DFT results

MACE-MPA-0 (machine-learned potential) predicts that Ti8MoWCo6 (space group I4/mmm, No. 139) has a VRH shear modulus G of 49.54 GPa, a modulus of elasticity (Hill average) of 135.3 GPa, a C11 of 241.1 GPa, a C12 of 150.4 GPa, a C13 of 123.2 GPa and a C33 of 239.7 GPa.

BLYP gives ilmenite-type ZnTiO3 (space group R-3) (+3% biaxial strain in the (0001) plane) a hole effective mass m_h* harmonically averaged over directions of 1.806 m0, an E_strain of 22.23 meV/atom and an average in-plane normal stress (+ tensile, − compressive) of 10.30 GPa.

HSE12s predicts that Mg6Co2Ag (space group P-3m1, No. 164) has a N(E) within ~0.2 eV of E_F of 0.267 states/eV per atom, a spin polarisation in the vicinity of the Fermi level of -9.96 % and a maximum site-projected spin moment of 2.032 μB.

PET-MAD-S 1.6 (machine-learned potential) predicts that RhZn2Ga (space group P21/m, No. 11) has a B_0 of 123 GPa.

MACE-MPA-0 (machine-learned potential) predicts that Y6IrS12 (space group R-3, No. 148) has a formation energy of -1.55 eV per atom.

SevenNet-0 (machine-learned potential) gives Mn2FeCoP4 (space group I-4, No. 82) (remark: doubtful: it relaxed to a cell whose proportions differ from the given one's by over 8%) a V/N of 16.9 Å³/atom.

DFT-PBEsol predicts that LuScS2 (space group P-3m1) has a formation energy of -2.00 eV per atom.

WC predicts that SrZrIrAl (space group F-43m, No. 216) has a V/N of 19.1 Å³/atom.

M06-SX gives MgAg2ZrSe4 (space group I-4, No. 82) (+3.6% biaxial (001) strain at constant perpendicular cell length) a conduction-band effective mass of 0.52 m0.

DFT (r2SCAN) gives Ir2AgCuAl6 (space group P3m1, No. 156) a N(E) within ~0.2 eV of E_F of 0.235 states/eV per atom.

GLLB-SC predicts that C8H26Al2N4 (space group P-1, No. 2) (at p = 3 GPa) has a hole effective mass m_h* harmonically averaged over directions of 3.296 m0.

SevenNet-l3i5 (machine-learned potential) predicts that Nb7Ir (space group R-3m, No. 166) has a V/N of 18.0 Å³/atom.

PBEsol+DMFT gives 2H-SrNiO3 a maximum dynamically screened moment of a d shell in the paramagnetic state of 0.050 μB and a largest equal-time local magnetic moment of any d shell of 1.175 μB.

DFT-PBEsol predicts that Sc3SbO3 (space group C2/m, No. 12) has a V/N of 15.0 Å³/atom.

r²SCAN+D3(BJ) gives C8H6N2O2Te4 (space group P-1, No. 2) (at p = 4 GPa) a V/N of 12.0 Å³/atom.

hybrid DFT (HSE06) predicts that Rb2Zn3Cd5P2As4 (space group Fmm2) has a V/N of 25.2 Å³/atom.

rev-vdW-DF2 predicts that Pd2Al3 (space group P63/mmc, No. 194) has a N(E) within ~0.2 eV of E_F of 0.416 states/eV per atom.

DFT-PBEsol gives HgBiP (space group R3m) a V/N of 26.0 Å³/atom.

PBEsol+DMFT predicts that Tl2RhF6 (space group Fm-3m, No. 225) (uniaxial [110] strain of -2%) has a maximum dynamically screened moment of a d shell in the paramagnetic state of 0.055 μB, a largest equal-time local magnetic moment of any d shell of 0.947 μB and a quasiparticle mass enhancement factor m*/m_b of 1.010.

SevenNet-l3i5 (machine-learned potential) predicts that MoPd3Rh5 (space group Imm2, No. 44) has a V/N of 14.8 Å³/atom.

hybrid DFT (HSE06) gives Ag2CuPS4 (space group Ama2, No. 40) an energy relative to the I-4 ordering of 11.77 meV/atom.

DFT (r2SCAN) predicts that Pt2NiGe3 (space group R3m) has a N(E) within ~0.2 eV of E_F of 0.531 states/eV per atom.

DFT (r2SCAN) gives LiVSe2 (space group R3m, No. 160) (+1.5% biaxial (0001) strain at constant perpendicular cell length) a hole effective mass m_h* harmonically averaged over directions of 1.226 m0, an E_strain of 4.495 meV/atom and an average in-plane normal stress (+ tensile, − compressive) of 2.747 GPa.

hybrid DFT (HSE06) gives Cu3AsTe4 (space group Pmn21, No. 31) (biaxial ε_∥ = +1.5%, (001) plane) a N(E) within ~0.4 eV of E_F of 0.227 states/eV per atom.

SevenNet-0 (machine-learned potential) predicts that Sr2ScTaO6 (space group P4/mmm, No. 123) (remark: without LO-TO splitting) has an ω_max(Γ) of 772 1/cm.

DFT (r2SCAN) predicts that HfRhNiZn (space group I-4m2, No. 119) has a formation energy of -0.64 eV per atom.

DFT (r2SCAN) predicts that CrIr7 (space group Fm-3m) (+3% biaxial strain in the (111) plane, other dimensions held) has a N(E) within ~0.2 eV of E_F of 0.854 states/eV per atom, a spin polarisation in the vicinity of the Fermi level of 18.57 %, a maximum site-projected spin moment of 2.909 μB, a μ_orb of the most magnetic element of 0.060 μB, an E_strain of 61.40 meV/atom and an average in-plane normal stress (+ tensile, − compressive) of 21.25 GPa.

WC gives Na2Nb2SeS5 (space group Cm) (remark: doubtful: it includes the strain energy of another functional's geometry) a formation energy of -1.09 eV per atom.

SevenNet-l3i5 (machine-learned potential) gives Co7RuNi2 (space group P3m1) (remark: without LO-TO splitting) an ω_max(Γ) of 312 1/cm.

hybrid DFT (HSE06) gives Ta3NbW2Co2 (space group Pmm2, No. 25) (in the Ta3NbW2Ru2 lattice) a calculated band-gap energy of 0.00 eV.

vdW-DF-cx gives Ni5Al6 (space group Immm) a N(E) within ~0.4 eV of E_F of 0.401 states/eV per atom.

r²SCAN+D3(BJ) gives AgTe2O5 (space group C2/c, No. 15) (biaxial ε_∥ = -0.8%, (001) plane) a lattice parameter along the a axis of 12.45 Å, a b of 5.289 Å, a unit cell dimension c of 7.879 Å, a mass per unit volume of 6.221 g/cm³, a mean nearest-neighbour (NN) spacing of 1.921 Å and a shortest center-to-vertex distance in the O coordination polyhedron of 1.866 Å.